DFT results

GaGeP (No. 156)
functional: DFT (r2SCAN)
mean atomic volume: 21 Å^3/atom